Calculated properties

The point defect V_Ca in baghdadite (Ca3O9Si2Zr) (site 4e at 0.36 0.08 0.39) was studied in r2SCAN with HSE06 band edges, where its no. of unpaired electrons for defect charge -2 equals 0.00.

The point defect V_S in tetragonal dicopper sulfide was studied in r2SCAN with HSE06 band edges, where its no. of unpaired electrons for defect charge 0 equals 0.00 and its no. of unpaired electrons for defect charge -1 equals 1.

Within r2SCAN with HSE06 band edges, Ni on Si's site in 24R-SiC (R3m) (site 3a at 0 0 0.71) is found to have a no. of unpaired electrons for defect charge +2 of 0.00, a no. of unpaired electrons for defect charge +1 of 1, a no. of unpaired electrons for defect charge 0 of 2 and a no. of unpaired electrons for defect charge -1 of 3.

Within r2SCAN with HSE06 band edges, the point defect V_Ga in AlGaO4Zn (Imma) is found to have a no. of unpaired electrons for defect charge -2 of 1 and a no. of unpaired electrons for defect charge -3 of 0.00.

The point defect N_Te in Li8N2Te (I41md) was studied in r2SCAN with HSE06 band edges, where its no. of unpaired electrons for defect charge +1 equals 2, its no. of unpaired electrons for defect charge 0 equals 1 and its no. of unpaired electrons for defect charge -1 equals 0.00.

Ge on As's site in K3BAs2 (C2/c) was studied in r2SCAN+rVV10 with HSE06 band edges (remark: further charges may be stable), where its no. of unpaired electrons for defect charge 0 equals 1 and its no. of unpaired electrons for defect charge -1 equals 0.00.

Within r2SCAN with HSE06 band edges, the point defect N_O in Ca2O10Si2SnTi (P-1) (site 2i at 0.1 0.68 0.87) (remark: further charges may be stable) is found to have a no. of unpaired electrons for defect charge +3 of 0.00, a no. of unpaired electrons for defect charge +2 of 1, a no. of unpaired electrons for defect charge 0 of 1 and a no. of unpaired electrons for defect charge -1 of 0.00.

Within r2SCAN with HSE06 band edges, the point defect Mg_i in Mg6O8Sn (Fm-3m) (remark: further charges may be stable; The perfect crystal gains by a distortion that a defect or a carrier set off in another calculation, so it is probably unstable at 0 K, and these numbers are for the undistorted form) is found to have a no. of unpaired electrons for defect charge +2 of 0.00 and a no. of unpaired electrons for defect charge +1 of 1.

Within r2SCAN+rVV10 with HSE06 band edges, As vacancy in CdInAsS (R3m) (remark: further charges may be stable) is found to have a no. of unpaired electrons for defect charge +1 of 0.00, a no. of unpaired electrons for defect charge 0 of 1 and a no. of unpaired electrons for defect charge -1 of 0.00.

Within r2SCAN with HSE06 band edges, the point defect F_Se in Mo2RuSe4 (P-1) (site 2i at 0.28 0.79 0.78) is found to have a no. of unpaired electrons for defect charge +1 of 0.00 and a no. of unpaired electrons for defect charge 0 of 1.

Within r2SCAN+rVV10 with HSE06 band edges, the point defect In_Cd in CdMg2Se3 (Cc) (remark: further charges may be stable) is found to have a no. of unpaired electrons for defect charge +1 of 0.00 and a no. of unpaired electrons for defect charge 0 of 1.

N vacancy in SrMg2N2 (P-3m1) was studied in r2SCAN with HSE06 band edges (remark: further charges may be stable), where its no. of unpaired electrons for defect charge +3 equals 0.00, its no. of unpaired electrons for defect charge +2 equals 1 and its no. of unpaired electrons for defect charge +1 equals 0.00.

Within r2SCAN with HSE06 band edges, the point defect V_O in O6SbSr2Y (P21/c) (site 4e at 0.19 0.02 0.27) (remark: further charges may be stable) is found to have a no. of unpaired electrons for defect charge +2 of 0.00, a no. of unpaired electrons for defect charge +1 of 1 and a no. of unpaired electrons for defect charge 0 of 0.00.

Within r2SCAN with HSE06 band edges, the point defect Ta_W in tungstia (P21/c) is found to have a no. of unpaired electrons for defect charge +2 of 1, a no. of unpaired electrons for defect charge +1 of 0.00 and a no. of unpaired electrons for defect charge -1 of 0.00.

The point defect V_S in B3 magnesium monosulfide was studied in r2SCAN with HSE06 band edges, where its no. of unpaired electrons for defect charge +2 equals 0.00, its no. of unpaired electrons for defect charge +1 equals 1 and its no. of unpaired electrons for defect charge 0 equals 0.00.

N on O's site in Cd4OS3 (Pmn21) was studied in r2SCAN with HSE06 band edges, where its no. of unpaired electrons for defect charge 0 equals 1 and its no. of unpaired electrons for defect charge -1 equals 0.00.